Simulation summary

Compound; Case; Theory; Remark; Result
uncoated rutile-phase TiO2(110); ordered monolayer of the thiol C6HF5S (R-SH → RS* + H*, R = pentafluorophenyl, H* on a surface anion), coverage 2.09 molecules nm⁻², 2 per surface cell; BEEF-vdW on rev-vdW-DF2 geometries; "this kind of calculation missed its lab check; sensitive to the slab's thickness; such changes were mostly too negative"; coating-induced vacuum level shift without band bending 0.08 eV
bare TiN(100); ordered monolayer of the alkyne C20H38 (R-C≡CH → RCC* + ½ H2, R = octadecyl), 4.48 molecules per nm², 2 per cell; BEEF-vdW on rev-vdW-DF2 geometries; "this kind of calculation missed its lab check; such changes were mostly too negative"; work function change upon coating 0.79 eV
bare Ag(111) substrate; ordered monolayer of the carboxylic acid C12H25NO2 (R-COOH → RCOO* + ½ H2, R = 11-aminoundecyl), coverage 4.63 molecules nm⁻², 1 per surface cell; BEEF-vdW on rev-vdW-DF2 geometries; "this kind of calculation missed its lab check; such changes were mostly too negative"; work function change upon coating -0.22 eV
bare Ir(111) substrate; ordered monolayer of the phosphonic acid C18H39O3P (R-PO(OH)2 → RPO3* + H2, R = octadecyl), coverage 3.93 molecules nm⁻², 1 per surface cell; r²SCAN+rVV10 on rev-vdW-DF2 geometries; "this kind of calculation missed its lab check; such changes were mostly too negative"; work function change upon coating -1.63 eV
unmodified NiAl (110) surface; ordered monolayer of the alcohol C18H38O (R-OH → RO* + ½ H2, R = octadecyl), coverage 3.46 molecules nm⁻², 2 per surface cell; rev-vdW-DF2; "this kind of calculation missed its lab check; such changes were mostly too negative"; work function change upon coating -1.77 eV
bare tetragonal SrTiO3(001), SrO-ended; ordered monolayer of the sulfonic acid C6H6O3S (R-SO3H → RSO3* + H*, R = phenyl, H* on a surface anion), coverage 2.2 molecules nm⁻², 2 per surface cell; rev-vdW-DF2; "this kind of calculation missed its lab check; such changes were mostly too negative"; coating-induced vacuum level shift without band bending 1.51 eV
bare Pt(111) substrate; ordered monolayer of the phosphonic acid C11H25O4P (R-PO(OH)2 → RPO3H* + ½ H2, R = 11-hydroxyundecyl), coverage 4.28 molecules nm⁻², 2 per surface cell; rev-vdW-DF2; "this kind of calculation missed its lab check; such changes were mostly too negative"; work function change upon coating -0.79 eV
bare Ti(0001) substrate; ordered monolayer of the thiol C4H10S (R-SH → RS* + ½ H2, R = butyl), coverage 5.39 molecules nm⁻², 2 per surface cell; r²SCAN+rVV10 on rev-vdW-DF2 geometries; "this kind of calculation missed its lab check; r2SCAN+rVV10's magnetism here may be an artefact; such changes were mostly too negative; without spin, though the layer may be magnetic"; work function change upon coating -2.36 eV
unmodified RuAl (110) surface; ordered monolayer of the carboxylic acid C8H8O2 (R-COOH → RCOO* + ½ H2, R = benzyl), coverage 3.99 molecules nm⁻², 2 per surface cell; BEEF-vdW on rev-vdW-DF2 geometries; "this kind of calculation missed its lab check; r2SCAN+rVV10's magnetism here may be an artefact; such changes were mostly too negative"; work function change upon coating -1.05 eV
unmodified AlN (10-10) surface; ordered monolayer of the carboxylic acid C12H24O2 (R-COOH → RCOO* + H*, R = undecyl, H* on a surface anion), coverage 3.24 molecules nm⁻², 1 per surface cell; r²SCAN+rVV10 on rev-vdW-DF2 geometries; "this kind of calculation missed its lab check; such changes were mostly too negative"; coating-induced vacuum level shift without band bending -1.48 eV
bare Rh(111) substrate; ordered monolayer of the thiol C11H25NS (R-SH → RS* + ½ H2, R = 11-aminoundecyl), coverage 5.36 molecules nm⁻², 1 per surface cell; optB88-vdW on rev-vdW-DF2 geometries; "this kind of calculation missed its lab check; such changes were mostly too negative; noisy by about 0.05 eV"; work function change upon coating -2.19 eV
bare wurtzite ZnO(10-10); ordered monolayer of the thiol C7H8S (R-SH → RS* + H*, R = benzyl, H* on a surface anion), coverage 3.98 molecules nm⁻², 2 per surface cell; optB88-vdW on rev-vdW-DF2 geometries; "this kind of calculation missed its lab check; such changes were mostly too negative"; coating-induced vacuum level shift without band bending -0.63 eV
bare W(110) substrate; ordered monolayer of the carboxylic acid C7H6O2 (R-COOH → RCOO* + ½ H2, R = phenyl), coverage 4.04 molecules nm⁻², 2 per surface cell; r²SCAN+rVV10 on rev-vdW-DF2 geometries; "this kind of calculation missed its lab check; such changes were mostly too negative; a carboxylate has bent over, and binds through its carbon too; a ring has leant over, and binds through its carbons"; work function change upon coating -1.70 eV
bare rutile SnO2(110); ordered monolayer of the thiol C6H6S (R-SH → RS* + H*, R = phenyl, H* on a surface anion), 2.33 molecules per nm², 1 per cell; r²SCAN+rVV10 on rev-vdW-DF2 geometries; "this kind of calculation missed its lab check; sensitive to the slab's thickness; such changes were mostly too negative"; coating-induced vacuum level shift without band bending -0.98 eV
4H-polytype SiC(0001) with every topmost Si atom bearing one OH; ordered monolayer of the aminosilane C6H17NSi (O-H* + R-SiMe2(NMe2) → O-SiMe2R* + HNMe2, R = ethyl), coverage 2.04 molecules nm⁻², 1 per surface cell; optB88-vdW on rev-vdW-DF2 geometries; "this kind of calculation missed its lab check; on the hexagonally stacked one of this polytype's two terraces; such changes were mostly too negative; the uncoated slab has two close forms, which differ in work function"; coating-induced vacuum level shift without band bending 0.03 eV
bare Nb(110) substrate; ordered monolayer of the phosphonic acid C8H19O3P (R-PO(OH)2 → RPO3H* + ½ H2, R = octyl), coverage 4.34 molecules nm⁻², 1 per surface cell; optB88-vdW on rev-vdW-DF2 geometries; "this kind of calculation missed its lab check; such changes were mostly too negative; noisy by about 0.05 eV"; work function change upon coating -2.30 eV